[LAK on r2SCAN geometries] amorphous gallium zinc oxide with an atomic Ga:Zn ratio of 2:1, Ga atom (bonded to 5 O at 1.82 to 2.10 Å), pristine, quenched model 3 (remark: such values missed their lab check; a learned potential made the glass; the sign means little, as η is near 1): quadrupole coupling C_Q of ⁷¹Ga = 15.7 MHz
[RPBE//rev-vdW-DF2] the reaction NbBr5* → NbBr4* + Br* on Si-terminated NbSi2(10-12) precovered with 16.9 Nb per nm², 1.53 nm² cell (remark: the surface itself rearranges; a bond is so stretched that an adsorbate may be little more than its pieces; the layer rearranges into a lower form than its reference; an adsorbed state may be short-lived; it may split as it lands; counts from the reactant's rearranged layer; the layer is metastable; only an estimate, as no saddle converged): activation barrier from the adsorbed reactant = 0.16 eV
[r2SCAN + T-matrix and Boltzmann transport] 4H-SiC (space group P63mc), Ta_C, 4H, C(k) site, q = +2, 1 unpaired e⁻, off-center Ta, no phonon-carrier scattering, n_def = 1×10²⁰ cm⁻³ (remark: this method missed its lab check on dopants that give free carriers; the defect's scattering is probably a little low; leaves out scattering by the defect's spin or reorientation): mean phonon-defect scattering rate (2 THz) = 7.3 ns⁻¹, mean phonon-defect scattering rate (3 THz) = 590 ns⁻¹, mean phonon-defect scattering rate (4 THz) = 270 ns⁻¹, mean phonon-defect scattering rate (6 THz) = 120 ns⁻¹, mean phonon-defect scattering rate (8 THz) = 210 ns⁻¹, mean phonon-defect scattering rate (12 THz) = 240 ns⁻¹
[DD-r2SCAN + one-dimensional multiphonon theory with HSE06 coupling] hexagonal GaN, (Mg_Ga–Be_Ga) defect complex, net magnetization 1 μB (q = +1), 0 μB (q = 0) (remark: one charge is never the lowest (negative U); the spin is unsure; other routes probably dominate; such values missed their lab check badly, and real capture can be far faster): direct multiphonon capture cross-section at 300 K (electron capture at charge +1) = 9.1e-22 cm²
[CCSD(T)//ωB97X-D3(BJ)] removal of one iodine atom from an isolated MnI(CO)3 molecule to leave Mn(CO)3 (remark: not checked against measurements; some of this molecule's thresholds have a large triples correction; a ground state's spin is unsure; spin-contaminated): bond dissociation energy at 0 K = 3.30 eV
[ωB97X-D3(BJ)] the transition state of the gas-phase protolysis TiCp(OH)Cl2 + H2O → TiCp(OH)2Cl + HCl, singlet path: magnitude of the imaginary frequency = 128 cm-1, total Hirshfeld charge on the first reactant's atoms = -0.11 e
[harmonic transition-state theory on rev-vdW-DF2] Al(CH3)* → Al* + CH3* on the Al-terminated NiAl(100) surface (remark: this method missed its lab check on barriers; only an estimate, as no saddle converged): log10 of the forward rate constant in s⁻¹ (200 °C) = 3.4, log10 of the forward rate constant in s⁻¹ (300 °C) = 4.8, log10 of the forward rate constant in s⁻¹ (400 °C) = 5.8, log10 of the backward rate constant in s⁻¹ (300 °C, per site at unit coverages) = 3.3
[PBEsol + Kubo-Greenwood] NiSi (space group Pnma), randomly distributed Ga_Si substitutional defects, 6% of Si sites, equivalent to 3.1 per 100 total lattice sites, no thermal vibrations, isotropic average (remark: the extrapolation to zero broadening is over 20% unsure; may be somewhat high, as the method gives the perfect crystal a resistivity too): residual resistivity = 4.4 μΩ cm, residual resistivity per defect concentration = 1.4 μΩ cm per % of sites
[HSE06] ZrHfO4 (space group Pc), (W_Hf–Mg_Hf) defect complex, polar orthorhombic phase, Hf and Zr in alternate (001) planes, charge -2, spin 1, about C1 symmetry, nucleus: W with 7 O at 2.02 to 2.29 Å, part of the defect and with the most spin (remark: transition-metal guests' couplings missed their lab check; the orbital term is left out, and may be large; the isotropic part lacks core polarization; in a test radical the isotropic part was over 25% off the all-electron value): axial ¹⁸³W hyperfine coupling b (A∥ = a + 2b) = 9.70 MHz
[r2SCAN-D4//rev-vdW-DF2] gaseous Ag2(thd)2(PEt3)2 in the saturated vapor over solid Ag2(thd)2(PEt3)2, P-1 molecular crystal with 2 formula units in the primitive unit cell (remark: the same calculation in rev-vdW-DF2 missed its lab check on differences between like compounds; melting and decomposition are ignored; this method overstates metal-organics' vapor pressures, on average over tenfold; a very soft mode may overstate the entropy and pressure): mole fraction (at the temperature where the vapor pressure is 1 Torr) = 0.0024
[r2SCAN with semicore states] amorphous indium gallium oxide with an atomic In:Ga ratio of 1:2, O atom (bonded to 3 Ga at 1.84 to 1.98 Å), pristine, quenched model 7 (remark: such values missed their lab check; a learned potential made the glass): quadrupole coupling C_Q of ¹⁷O = 5.26 MHz
[PBEsol on r2SCAN geometries] HfB2 (space group P6/mmm), Ag diffusion by exchange with a vacancy, at a Hf lattice site with a paired Hf vacancy, rich limits bounded by the pure elements or by spontaneously forming vacancies, no competing compounds included (remark: the same calculation in r2SCAN missed its lab check; may not be converged with the cell's size; diffusion in real samples may be far faster): activation energy of diffusion with equilibrium vacancies (Hf-rich) = 10.33 eV, activation energy of diffusion with equilibrium vacancies (B-rich) = 7.09 eV
[HSE06] an O vacancy with added N near the interface of SiO2 on Si(001) (model 3), 0.3 Å into the Si from interface 1 (remark: one site in one model; not checked against measurements): binding energy (positive if bound) relative to a free N atom (charge 0 before and after) = 5.52 eV, binding energy (positive if bound) relative to a free N atom (Fermi level at mid-gap of Si) = 5.71 eV, binding energy (positive if bound) relative to a free N atom (Fermi level at the CBM of Si) = 6.28 eV
[r2SCAN ΔSCF on r2SCAN+rVV10 geometries] O-covered Ir(111) (0.25 ML, fcc sites, 2×2), C atom (in C4CrO4; bonded to O and Cr, and to 2 Ir of the surface) of reacted Cr(CO)6 (split into C4CrO4 (on Ir), CO2 (with O from the slab, with no bond to the surface) and CO (on Ir)), areal coverage of 0.98 per square nanometer (remark: not checked against measurements; other products may be lower): core-level C 1s binding-energy shift (relative to C bonded to O and Cr in gaseous Cr(CO)6, after adding the adsorbate-free surface's work function) = -2.19 eV, initial-state part of the C 1s shift (relative to C bonded to O and Cr in gaseous Cr(CO)6, after adding the adsorbate-free surface's work function) = 0.88 eV, final-state (screening) part of the C 1s shift (relative to C bonded to O and Cr in gaseous Cr(CO)6, after adding the adsorbate-free surface's work function) = -3.07 eV
[DD-PBE0 on HSE06 geometries] wurtzite AlN, (Vac_N–B_Al) defect complex, charge 0, spin 1/2, about Cs symmetry, nucleus: Al with 3 N at 1.90 to 1.92 Å, 3.34 Å from the atom with the most spin, mean of 2 alike: quadrupole coupling eQVzz/h of ²⁷Al = 5.85 MHz, net spin on the atom (in its Voronoi cell) = 0.050 electrons
[transition-state theory with Eckart tunneling on r2SCAN-D4//ωB97X-D3(BJ)] gas-phase oxidative addition Rh(acac)(cod) + CH4 → RhH(acac)(CH3)(cod), acac: acetylacetonate, cod: 1,5-cyclooctadiene (remark: the same calculation in ωB97M-V missed its lab check on rates; may be far slower at low pressure): log10 of the rate constant in cm³ molecule⁻¹ s⁻¹ (100 °C, high-pressure limit) = -32.9, log10 of the rate constant in cm³ molecule⁻¹ s⁻¹ (200 °C, high-pressure limit) = -28.7, log10 of the rate constant in cm³ molecule⁻¹ s⁻¹ (300 °C, high-pressure limit) = -25.9, log10 of the rate constant in cm³ molecule⁻¹ s⁻¹ (400 °C, high-pressure limit) = -23.8